| crystal | space group | theory | remark | formation energy from the elements [eV/atom] |
|---|---|---|---|---|
| LiBa2CuSb2 | P-6m2 | N12 | - | -0.67 |
| NiNa$_{4}$O$_{4}$ | #12 | r2SCAN meta-GGA | - | -1.33 |
| Zn$_{3}$Pt$_{5}$ | #65 | HSE06 hybrid DFT | doubtful: it includes the strain energy of another functional's geometry | -0.57 |
| tungsten diarsenide | #140 | SCAN | - | 0.18 |
| ZrHf$_{2}$S$_{3}$Te$_{3}$ | #156 | HSE06 hybrid DFT | doubtful: it includes the strain energy of another functional's geometry | -1.35 |
| NbTiTe | #129 | rev-vdW-DF2 | - | -0.45 |
| Rh3Cu5 | I-4m2 | DFT (PBEsol) | - | 0.07 |
| V2MoGe2 | P4/mbm | PET-OMAD-S (machine-learned potential) | - | -0.23 |